Relaxed structures from a DFT study of these cases:
- an O vacancy with 2 N in place of 2 O beside it near the interface of monoclinic HfO2(001) on amorphous SiO2
- an O vacancy near the interface of monoclinic HfO2(001) on amorphous SiO2

They can include metastable forms and reference structures, such as a clean host or a free molecule. Learned potentials proposed many of the starting structures, and made any amorphous part.

A periodic cell (Hf50N2O175Si39, charge +2), relaxed in r2SCAN:
266
Lattice="11.4649 0 0 0.1224 11.5557 0 0 0 26.6217" pbc="T T T"
O 0.553 4.039 0.083
O 2.902 8.591 0.113
O 7.962 8.8 0.149
O 3.468 11.281 0.121
O 10.515 1.798 0.155
O 1.175 6.7 0.211
O 6.196 4.109 0.334
O 2.819 2.255 0.543
O 9.668 5.268 0.545
O 0.618 9.279 0.521
O 7.48 0.218 0.672
Hf 5.709 11.363 0.705
O 5.472 6.97 0.816
Hf 3.558 6.734 0.988
Hf 10.03 8.974 0.999
Hf 0.818 2.19 1.245
Hf 7.804 4.445 1.267
Hf 9.158 0.737 1.44
Hf 4.761 3.142 1.392
Hf 0.161 5.544 1.588
Hf 2.437 10.054 1.563
Hf 6.857 7.949 1.701
O 1.232 0.275 1.829
O 3.651 4.84 1.79
O 8.35 2.643 1.867
O 5.893 9.691 1.937
O 10.67 7.315 2.041
O 5.512 1.414 2.404
O 7.786 6.125 2.49
O 10.171 10.647 2.464
O 0.947 3.737 2.57
O 3.329 8.328 2.601
O 10.86 1.699 2.788
O 1.728 6.241 2.819
O 8.65 8.632 2.772
O 3.889 10.925 2.819
O 6.337 3.982 2.857
O 8.175 0.505 3.337
O 3.561 2.789 3.266
O 10.354 5.062 3.254
O 1.264 9.68 3.286
O 5.937 7.541 3.545
Hf 7.173 2.243 3.706
Hf 2.66 4.568 3.696
Hf 9.538 6.924 3.73
Hf 0.369 11.5 3.685
Hf 4.881 9.306 3.772
Hf 4.013 1.003 4.057
Hf 1.813 7.893 4.134
Hf 8.716 10.258 4.143
Hf 10.899 3.304 4.169
Hf 6.362 5.643 4.18
O 1.981 0.688 4.49
O 4.363 5.345 4.497
O 6.708 9.989 4.514
O 8.899 2.953 4.571
O 11.272 7.508 4.611
O 5.902 1.252 5.086
O 1.347 3.567 5.129
O 8.257 5.87 5.14
O 10.596 10.49 5.137
O 3.682 8.185 5.189
O 11.184 1.403 5.397
O 6.635 3.71 5.417
O 2.095 6.022 5.419
O 9 8.337 5.423
O 4.417 10.66 5.402
O 1.408 8.977 5.931
O 3.638 1.985 5.957
O 10.535 4.347 5.976
O 8.336 11.272 6.012
O 6.001 6.532 6.096
Hf 1.637 1.669 6.309
Hf 6.331 10.916 6.33
Hf 8.525 3.993 6.353
Hf 3.973 6.294 6.368
Hf 10.908 8.585 6.367
Hf 5.365 2.68 6.743
Hf 9.968 0.358 6.791
Hf 0.819 5.008 6.767
Hf 7.743 7.304 6.79
Hf 3.16 9.589 6.768
O 4.394 4.446 7.144
O 6.772 9.084 7.147
O 2.27 11.429 7.209
O 9.087 2.213 7.28
O 11.372 6.808 7.262
O 6.291 0.998 7.727
O 1.692 3.302 7.731
O 8.624 5.61 7.769
O 4.059 7.908 7.785
O 10.95 10.209 7.785
O 0.16 1.218 7.992
O 7.058 3.57 8
O 2.485 5.856 8.028
O 4.834 10.466 8.006
O 9.401 8.155 8.094
O 2 9.193 8.505
O 11.172 4.645 8.626
O 8.917 0.025 8.669
O 4.316 2.333 8.652
O 6.758 7.015 8.717
Hf 7.899 1.792 8.921
Hf 1.156 11.012 8.931
Hf 3.376 4.154 8.973
Hf 10.272 6.457 9.044
Hf 5.755 8.77 8.982
Hf 0.272 2.856 9.349
Hf 4.694 0.489 9.383
Hf 7.168 5.164 9.392
Hf 2.595 7.468 9.409
Hf 9.445 9.729 9.478
O 5.169 4.875 9.8
O 7.464 9.539 9.818
O 0.548 7.077 9.963
O 2.902 11.441 9.967
O 9.697 2.09 10.198
O 6.586 0.798 10.312
O 2.058 3.157 10.292
O 9.028 5.338 10.359
O 4.499 7.668 10.355
O 0.628 1.003 10.464
O 7.42 3.251 10.516
O 11.312 10.144 10.511
O 2.888 5.539 10.602
O 5.215 10.149 10.6
O 9.736 7.938 10.799
O 2.194 8.723 11.048
O 11.247 3.8 11.239
O 4.287 1.343 11.263
O 9.044 10.848 11.357
Hf 10.376 0.597 11.49
O 6.798 6.089 11.523
Hf 9.2 3.714 11.648
Hf 4.786 5.883 11.563
Hf 0.238 8.211 11.63
Hf 2.293 0.905 11.732
Hf 7.054 10.476 11.704
Hf 6.115 2.207 11.797
Hf 3.872 9.385 11.93
Hf 1.572 4.492 11.98
O 4.96 3.87 12.323
O 1.506 6.751 12.427
Hf 8.406 7.066 12.444
O 7.436 8.765 12.482
N 2.506 10.632 12.838
O 0.407 0.742 12.934
O 7.236 0.728 12.912
O 9.588 1.866 12.925
O 2.547 2.782 12.853
O 4.048 7.594 12.922
O 7.529 3.177 13.07
O 9.403 5.07 13.081
O 5.303 10.677 13.12
O 3.298 5.269 13.239
O 10.576 7.207 13.21
Si 3.984 3.232 13.513
Si 2.731 6.769 13.479
N 1.367 9.893 13.543
O 4.985 1.83 13.618
O 0.488 4.784 13.608
Si 8.165 1.832 13.731
Si 10.67 5.678 13.946
Si 0.505 11.314 14.212
Si 5.013 0.276 14.258
O 8.043 6.899 14.382
O 10.457 10.911 14.662
O 2.243 7.426 14.857
O 3.602 0.313 14.991
O 3.895 3.611 15.036
Si 1.638 8.912 15.064
O 8.118 1.757 15.338
O 6.106 0.225 15.429
O 1.131 0.31 15.535
O 10.496 5.509 15.537
O 8.931 9.005 15.635
O 0.144 8.837 15.651
Si 8.138 7.587 15.828
Si 10.295 9.789 15.878
O 2.649 9.708 16.035
Si 2.698 11.33 16.085
Si 6.818 1.395 16.304
O 6.669 7.836 16.411
O 5.911 2.727 16.484
Si 4.534 3.595 16.509
O 4.738 5.153 16.855
O 8.885 6.754 17.013
Si 10.222 5.857 17.102
O 10.354 10.443 17.335
O 3.41 2.93 17.443
O 2.994 0.289 17.526
O 4.46 7.734 17.63
O 7.156 0.78 17.746
O 11.475 6.721 17.656
Si 5.973 8.328 17.778
O 6.238 9.915 17.832
Si 4.093 6.176 17.945
O 2.503 5.995 18.011
O 10.047 4.619 18.165
Si 2.956 1.69 18.357
Si 7.02 11.031 18.712
O 1.431 1.873 18.802
Si 1.143 6.4 18.773
Si 10.112 10.587 18.943
O 6.536 7.723 19.185
O 8.505 10.588 19.21
O 4.8 5.749 19.331
O 10.723 0.388 19.405
O 4.017 1.599 19.543
Si 10.674 4.378 19.682
O 0.622 5.175 19.692
O 1.4 7.703 19.672
O 10.814 9.367 19.747
Si 0.313 1.5 19.914
O 6.005 11.307 19.937
O 10.909 2.84 20.093
Si 6.035 6.471 20.084
O 7.275 5.475 20.302
Si 0.743 8.931 20.469
O 1.823 10.148 20.45
Si 4.825 0.751 20.651
O 9.722 4.95 20.855
O 1.119 0.992 21.246
O 5.797 1.754 21.44
O 3.658 0.029 21.548
Si 8.263 5.04 21.51
O 5.434 6.857 21.547
Si 2.18 11.249 21.6
O 5.194 4.21 22.005
O 0.492 8.525 22.025
O 7.722 3.603 22.101
Si 6.225 3.005 22.343
Si 5.018 5.707 22.61
O 8.257 6.191 22.675
O 1.722 10.595 23.037
O 3.531 5.818 23.168
Si 0.75 9.317 23.414
O 6.06 2.428 23.864
O 5.995 5.806 23.899
Si 7.394 6.573 24.005
O 10.794 9.775 24.015
O 7.124 8.135 24.291
O 10.137 0.663 24.378
O 1.74 4.585 24.397
O 11.223 2.949 24.453
O 3.55 1.382 24.607
Si 3.238 5.113 24.602
O 1.361 8.372 24.587
O 8.292 10.382 24.551
O 10.754 5.48 24.781
Si 4.839 2.377 24.9
Si 9.821 10.73 24.851
O 4.179 3.84 24.974
Si 0.35 4.314 25.089
Si 11.101 1.578 25.245
O 8.173 5.985 25.309
Si 7.291 9.37 25.329
O 1.144 1.048 25.718
O 3.458 6.145 25.771
Si 9.708 6.181 25.786
O 5.957 10.15 25.764
Si 2.786 1.053 25.998
O 10.156 7.692 26.038
Si 1.403 8.18 26.188
O 5.257 1.776 26.377
O 9.988 10.735 26.478

A periodic cell (Hf50N2O175Si39, charge +1, net moment 1 μB), relaxed in r2SCAN:
266
Lattice="11.4649 0 0 0.1224 11.5557 0 0 0 26.6217" pbc="T T T"
O 0.524 4.088 0.039
O 10.483 1.845 0.089
O 2.879 8.646 0.086
O 7.935 8.851 0.111
O 3.442 11.328 0.085
O 1.167 6.738 0.208
O 6.133 4.167 0.292
O 2.776 2.301 0.499
O 9.643 5.308 0.529
O 0.587 9.318 0.496
O 7.449 0.269 0.604
Hf 5.679 11.412 0.653
O 5.453 7.02 0.756
Hf 3.541 6.784 0.944
Hf 9.994 9.027 0.963
Hf 0.774 2.245 1.199
Hf 7.745 4.506 1.22
Hf 9.119 0.801 1.381
Hf 4.71 3.194 1.363
Hf 2.4 10.105 1.534
Hf 0.122 5.592 1.567
Hf 6.816 8.006 1.667
O 1.186 0.325 1.768
O 8.296 2.702 1.8
O 3.601 4.901 1.751
O 5.845 9.747 1.889
O 10.628 7.369 2.006
O 5.463 1.459 2.359
O 10.118 10.706 2.389
O 0.902 3.784 2.529
O 7.74 6.179 2.452
O 3.281 8.367 2.566
O 10.805 1.76 2.723
O 8.606 8.681 2.73
O 6.287 4.038 2.812
O 1.668 6.284 2.815
O 3.837 10.971 2.794
O 3.524 2.852 3.224
O 10.316 5.128 3.229
O 1.222 9.739 3.249
O 8.125 0.568 3.273
O 5.881 7.592 3.494
Hf 0.199 0.009 3.629
Hf 7.125 2.303 3.665
Hf 2.613 4.627 3.676
Hf 9.488 6.98 3.704
Hf 4.828 9.359 3.742
Hf 3.965 1.062 4.019
Hf 10.849 3.364 4.13
Hf 1.762 7.947 4.107
Hf 8.654 10.318 4.081
Hf 6.312 5.7 4.152
O 1.927 0.775 4.419
O 8.843 3.044 4.5
O 4.312 5.407 4.467
O 6.646 10.029 4.471
O 11.22 7.559 4.577
O 5.853 1.319 5.038
O 10.528 10.563 5.031
O 1.296 3.644 5.085
O 8.204 5.936 5.105
O 3.634 8.25 5.156
O 11.132 1.476 5.316
O 6.578 3.778 5.375
O 2.051 6.092 5.404
O 8.944 8.398 5.397
O 4.371 10.722 5.373
O 3.583 2.054 5.904
O 10.487 4.403 5.949
O 1.354 9.021 5.896
O 8.263 11.32 5.926
O 5.949 6.603 6.058
Hf 1.579 1.748 6.257
Hf 8.465 4.069 6.315
Hf 10.848 8.644 6.333
Hf 6.277 10.954 6.305
Hf 3.922 6.367 6.351
Hf 9.889 0.433 6.684
Hf 5.312 2.729 6.704
Hf 3.098 9.656 6.736
Hf 0.759 5.093 6.751
Hf 7.68 7.374 6.789
O 8.97 2.255 7.144
O 4.34 4.51 7.108
O 6.714 9.15 7.148
O 2.182 11.482 7.093
O 11.333 6.901 7.265
O 10.871 10.307 7.617
O 6.196 1.04 7.676
O 1.629 3.383 7.689
O 8.571 5.675 7.75
O 3.992 7.973 7.758
O 0.088 1.306 7.899
O 7.005 3.632 7.961
O 2.445 5.938 8.016
O 4.761 10.507 7.994
O 9.343 8.211 8.089
O 8.806 0.089 8.542
O 1.956 9.282 8.487
O 4.245 2.384 8.589
O 11.137 4.75 8.603
O 6.674 7.066 8.694
Hf 1.055 11.102 8.841
Hf 7.872 1.883 8.885
Hf 3.328 4.216 8.913
Hf 5.628 8.81 9.008
Hf 10.246 6.553 9.082
Hf 4.688 0.538 9.333
Hf 0.089 2.917 9.283
Hf 7.139 5.22 9.367
Hf 2.515 7.559 9.415
Hf 9.327 9.855 9.383
O 5.122 4.92 9.745
O 2.678 0.116 9.834
O 7.34 9.56 9.808
O 9.606 2.431 9.876
O 0.548 7.091 10.002
O 1.987 3.142 10.249
O 11.207 10.173 10.162
O 6.562 0.83 10.272
O 8.995 5.371 10.342
O 4.401 7.667 10.341
O 0.401 1.063 10.425
O 7.317 3.32 10.504
O 2.837 5.542 10.584
O 5.035 10.156 10.67
O 9.725 7.935 10.849
O 2.137 8.892 11.079
O 4.289 1.492 11.167
O 11.251 3.852 11.223
O 8.963 10.888 11.235
Hf 2.269 1.424 11.364
Hf 4.779 5.915 11.502
O 6.774 6.164 11.479
Hf 9.201 3.688 11.555
Hf 10.627 0.094 11.726
Hf 6.965 10.464 11.665
Hf 6.138 2.214 11.803
Hf 0.201 8.201 11.766
Hf 1.517 4.612 11.977
Hf 3.662 9.376 12.233
O 5.078 3.938 12.33
Hf 8.398 7.088 12.447
O 7.418 8.797 12.507
O 1.586 6.786 12.555
O 11.446 10.017 12.617
O 9.709 1.615 12.84
O 2.579 2.963 12.783
N 1.121 0.449 12.897
O 7.206 0.661 12.891
O 7.694 3.057 12.997
O 9.399 5.035 13.035
O 4.114 7.561 12.953
O 5.105 10.76 13.11
O 3.371 5.243 13.23
O 10.576 7.153 13.269
Si 4.004 3.416 13.493
Si 8.288 1.679 13.644
O 4.938 1.897 13.588
O 0.489 4.792 13.631
Si 2.824 6.734 13.61
N 2.156 9.488 13.844
Si 10.622 5.618 13.965
Si 0.891 10.756 14.083
Si 4.966 0.366 14.258
O 8.078 6.879 14.396
O 10.796 10.61 14.755
O 3.617 0.308 15.069
O 3.917 3.644 15.052
O 2.583 7.143 15.138
O 8.209 1.673 15.258
O 6.129 0.245 15.358
Si 2.08 8.696 15.374
O 10.451 5.367 15.551
O 1.384 11.448 15.556
O 9.32 8.706 15.783
Si 8.267 7.48 15.88
O 0.548 8.65 15.919
Si 10.654 9.576 15.994
Si 6.894 1.381 16.224
Si 2.829 11.176 16.203
O 6 2.73 16.405
O 6.826 7.925 16.424
O 3.011 9.563 16.388
Si 4.61 3.577 16.498
O 4.823 5.123 16.883
Si 10.202 5.678 17.131
O 8.807 6.485 17.063
O 10.539 10.309 17.42
O 3.511 2.908 17.454
O 3.067 0.282 17.611
O 4.572 7.685 17.605
O 7.215 0.776 17.675
O 11.454 6.564 17.661
Si 6.057 8.335 17.772
Si 4.155 6.152 17.948
O 6.251 9.931 17.854
O 2.556 5.993 18.029
O 10.088 4.452 18.217
Si 3.007 1.699 18.383
Si 7.079 11.056 18.675
O 1.473 1.914 18.808
Si 1.157 6.331 18.763
Si 10.181 10.56 18.968
O 6.607 7.729 19.188
O 8.562 10.608 19.169
O 4.851 5.749 19.35
O 10.79 0.372 19.416
O 4.028 1.648 19.614
O 1.355 7.66 19.64
Si 10.727 4.307 19.738
O 0.675 5.107 19.711
Si 0.385 1.473 19.927
O 10.806 9.366 19.874
O 6.084 11.38 19.906
Si 6.092 6.481 20.079
O 10.973 2.791 20.211
O 7.33 5.482 20.31
Si 0.763 8.883 20.485
O 1.878 10.071 20.451
Si 4.873 0.756 20.655
O 9.769 4.927 20.889
O 1.22 0.938 21.228
O 5.822 1.745 21.492
Si 8.302 5.041 21.526
O 5.485 6.876 21.54
O 3.859 11.508 21.527
Si 2.257 11.184 21.581
O 5.213 4.225 21.981
O 0.549 8.463 22.041
O 7.742 3.612 22.118
Si 6.239 3.025 22.352
Si 5.028 5.723 22.582
O 8.274 6.195 22.693
O 1.78 10.556 23.024
O 3.532 5.848 23.113
Si 0.771 9.309 23.399
O 6.057 2.494 23.886
O 5.985 5.816 23.887
Si 7.377 6.593 23.998
O 10.812 9.815 23.959
O 10.121 0.698 24.315
O 1.696 4.682 24.348
O 7.101 8.158 24.262
O 11.222 2.989 24.399
O 8.293 10.393 24.485
O 3.53 1.424 24.572
Si 3.205 5.175 24.555
O 1.341 8.366 24.584
O 10.697 5.508 24.749
Si 9.819 10.758 24.789
Si 4.804 2.433 24.88
O 4.121 3.885 24.935
Si 0.319 4.362 25.048
Si 11.081 1.614 25.186
O 8.131 6.02 25.325
Si 7.276 9.41 25.283
O 1.118 1.077 25.661
O 3.438 6.212 25.717
O 5.944 10.202 25.704
Si 9.677 6.218 25.773
Si 2.754 1.095 25.959
O 10.131 7.729 26.003
Si 1.38 8.215 26.182
O 5.213 1.829 26.356
O 9.972 10.773 26.414

A periodic cell (Hf50N2O175Si39, charge -1, net moment 1 μB), relaxed in r2SCAN:
266
Lattice="11.4649 0 0 0.1224 11.5557 0 0 0 26.6217" pbc="T T T"
O 0.531 4.077 0.04
O 10.496 1.825 0.091
O 2.865 8.638 0.072
O 7.928 8.843 0.118
O 3.45 11.315 0.089
O 1.149 6.729 0.185
O 6.125 4.165 0.291
O 2.766 2.289 0.493
O 9.64 5.286 0.532
O 0.575 9.306 0.491
O 7.446 0.246 0.609
Hf 5.671 11.403 0.696
O 5.429 7.016 0.756
Hf 3.519 6.774 0.961
Hf 9.984 9.013 0.98
Hf 0.774 2.225 1.218
Hf 7.737 4.484 1.229
Hf 9.112 0.785 1.399
Hf 4.711 3.185 1.39
Hf 2.394 10.086 1.547
Hf 0.118 5.579 1.581
O 3.591 4.883 1.742
Hf 6.803 7.981 1.681
O 1.194 0.315 1.78
O 8.292 2.679 1.786
O 5.838 9.727 1.887
O 10.62 7.352 1.998
O 5.455 1.431 2.354
O 7.727 6.154 2.446
O 10.114 10.681 2.386
O 0.895 3.764 2.533
O 3.271 8.349 2.548
O 10.8 1.734 2.726
O 8.598 8.656 2.726
O 6.275 4.005 2.807
O 1.672 6.268 2.801
O 3.835 10.95 2.795
O 3.511 2.828 3.226
O 10.321 5.113 3.227
O 1.216 9.72 3.25
O 8.124 0.549 3.276
O 5.87 7.569 3.492
Hf 7.113 2.279 3.688
Hf 2.595 4.605 3.698
Hf 9.48 6.963 3.722
Hf 0.312 11.547 3.657
Hf 4.818 9.339 3.761
Hf 3.946 1.038 4.048
Hf 1.746 7.928 4.126
Hf 8.639 10.292 4.104
Hf 10.84 3.338 4.151
Hf 6.302 5.671 4.168
O 1.919 0.72 4.452
O 8.831 3.029 4.478
O 4.303 5.373 4.454
O 6.631 10.015 4.458
O 11.207 7.549 4.571
O 5.836 1.296 5.024
O 10.526 10.538 5.042
O 1.291 3.613 5.089
O 8.198 5.917 5.095
O 3.615 8.231 5.129
O 11.127 1.45 5.318
O 6.569 3.75 5.369
O 2.039 6.063 5.391
O 8.932 8.381 5.383
O 4.363 10.698 5.383
O 3.567 2.021 5.911
O 10.469 4.365 5.938
O 1.341 8.989 5.912
O 8.253 11.271 5.923
O 5.935 6.566 6.044
Hf 1.567 1.703 6.315
Hf 8.448 4.023 6.332
Hf 6.264 10.936 6.332
Hf 3.904 6.327 6.364
Hf 10.828 8.624 6.369
Hf 9.89 0.391 6.721
Hf 5.29 2.698 6.737
Hf 0.745 5.048 6.773
Hf 7.666 7.348 6.798
Hf 3.087 9.621 6.759
O 8.914 2.198 7.105
O 4.326 4.484 7.116
O 6.673 9.118 7.124
O 11.312 6.857 7.236
O 2.211 11.459 7.16
O 6.183 1.009 7.642
O 1.627 3.339 7.692
O 8.545 5.631 7.73
O 3.969 7.936 7.696
O 10.895 10.275 7.656
O 0.051 1.267 7.887
O 6.982 3.598 7.957
O 2.419 5.883 8.009
O 4.709 10.476 8.031
O 9.331 8.186 8.053
O 8.773 0.045 8.518
O 1.988 9.271 8.527
O 4.254 2.364 8.597
O 11.102 4.685 8.564
O 6.67 7.025 8.666
Hf 7.821 1.826 8.883
Hf 3.312 4.179 8.958
Hf 5.609 8.773 9.01
Hf 1.126 11.113 8.954
Hf 10.192 6.485 9.063
Hf 0.091 2.858 9.298
Hf 4.511 0.475 9.433
Hf 7.096 5.179 9.383
Hf 2.453 7.499 9.423
Hf 9.343 9.836 9.41
O 9.567 2.444 9.79
O 5.092 4.886 9.764
O 7.348 9.491 9.782
O 0.483 6.968 9.953
O 6.449 0.798 10.246
O 4.384 7.568 10.188
O 11.228 10.136 10.197
O 1.944 3.194 10.286
O 8.951 5.306 10.336
O 0.336 1.026 10.444
O 7.275 3.258 10.489
O 2.773 11.135 10.513
O 2.805 5.556 10.611
O 5.077 10.06 10.677
O 9.64 7.849 10.775
O 2.013 8.676 11.116
O 4.19 1.519 11.179
O 11.206 3.844 11.218
O 8.923 10.898 11.179
Hf 2.136 1.405 11.448
Hf 9.171 3.591 11.532
Hf 4.725 5.984 11.498
O 6.739 6.16 11.457
Hf 6.961 10.41 11.637
Hf 6.064 2.184 11.778
Hf 11.545 8.095 11.756
Hf 10.806 11.46 11.872
Hf 1.466 4.617 11.997
Hf 3.379 9.716 12.116
O 5.066 3.952 12.313
Hf 8.366 7.042 12.427
O 7.449 8.771 12.52
O 1.476 6.738 12.652
O 10.995 9.691 12.658
O 9.649 1.581 12.759
O 2.574 3.042 12.801
O 3.969 7.769 12.78
N 1.033 0.526 12.914
O 7.152 0.613 12.87
O 7.613 3.002 12.976
O 9.29 4.896 13.061
O 5.031 10.808 13.09
O 3.446 5.376 13.24
O 10.468 6.985 13.225
Si 4.009 3.45 13.477
Si 2.826 6.86 13.54
Si 8.251 1.635 13.582
O 4.902 1.907 13.609
O 0.41 4.662 13.656
Si 10.532 5.476 13.946
N 2.109 9.773 13.93
Si 4.971 0.37 14.258
Si 1.063 11.158 14.303
O 8.061 6.87 14.41
O 10.934 10.899 14.787
O 3.941 3.709 15.041
O 2.591 7.312 15.07
O 3.709 0.308 15.211
O 8.244 1.646 15.21
O 6.174 0.228 15.326
Si 2.035 8.829 15.348
O 9.286 8.919 15.504
O 10.347 5.27 15.55
O 1.366 0.155 15.823
Si 8.333 7.628 15.792
O 0.489 8.753 15.876
Si 10.636 9.723 15.869
Si 6.934 1.375 16.169
O 6.045 2.73 16.354
O 6.911 8.02 16.435
Si 2.926 11.223 16.366
Si 4.667 3.588 16.457
O 2.936 9.6 16.485
O 4.913 5.122 16.887
O 9.014 6.79 17.034
Si 10.248 5.756 17.085
O 3.587 2.912 17.439
O 10.415 10.331 17.353
O 0.155 6.501 17.526
O 7.247 0.798 17.642
O 4.654 7.686 17.609
O 3.258 0.279 17.782
Si 6.126 8.362 17.783
Si 4.249 6.15 17.946
O 6.257 9.96 17.907
O 2.658 5.979 18.075
O 10.03 4.608 18.251
Si 3.091 1.754 18.427
Si 1.226 6.331 18.72
Si 7.086 11.117 18.672
O 1.53 1.943 18.773
Si 10.169 10.597 18.912
O 6.676 7.745 19.201
O 8.562 10.678 19.208
O 10.825 0.399 19.322
O 4.946 5.745 19.348
O 1.351 7.682 19.585
O 4.047 1.823 19.718
Si 10.729 4.367 19.725
O 0.69 5.145 19.692
O 10.818 9.406 19.812
Si 0.404 1.505 19.853
O 6.075 11.49 19.877
O 10.979 2.823 20.11
Si 6.159 6.498 20.092
O 7.398 5.504 20.341
Si 0.764 8.905 20.436
O 1.886 10.087 20.415
Si 4.877 0.831 20.68
O 9.82 4.925 20.951
O 1.204 0.958 21.177
O 5.517 6.882 21.544
Si 2.244 11.208 21.544
O 3.846 11.542 21.494
O 5.851 1.736 21.582
Si 8.346 5.053 21.572
O 5.244 4.231 21.984
O 0.545 8.486 21.996
O 7.771 3.627 22.157
Si 6.267 3.043 22.403
Si 5.044 5.729 22.583
O 8.298 6.211 22.73
O 1.762 10.575 22.983
O 3.543 5.85 23.101
Si 0.758 9.321 23.369
O 6.082 2.54 23.941
O 5.993 5.818 23.891
O 10.792 9.819 23.916
Si 7.379 6.603 24.026
O 10.121 0.693 24.318
O 1.68 4.715 24.334
O 7.09 8.164 24.276
O 11.253 2.968 24.403
O 8.285 10.39 24.485
O 3.546 1.42 24.58
Si 3.196 5.188 24.552
O 1.326 8.388 24.564
O 10.672 5.475 24.75
Si 9.813 10.75 24.788
Si 4.805 2.445 24.909
O 4.098 3.886 24.918
Si 0.32 4.353 25.055
Si 11.096 1.594 25.194
O 8.119 6.017 25.348
Si 7.266 9.418 25.305
O 1.129 1.033 25.641
O 3.433 6.224 25.708
O 5.935 10.21 25.711
Si 9.673 6.204 25.787
Si 2.76 1.079 25.965
O 10.123 7.718 25.992
Si 1.367 8.211 26.171
O 5.208 1.833 26.375
O 9.975 10.751 26.404
